Task: estimate the PBEsol result for Si: silicon with 1 Ni, 1 P and 2 H added, and 2 Si removed, structure ccda9c.
Answer: energy from the start -0.35 eV

Task: estimate the r2SCAN meta-GGA result for HfO2: the (−111) surface of monoclinic HfO2 with 3 F and 3 H added, structure 9e646b.
Answer: energy from the start -0.65 eV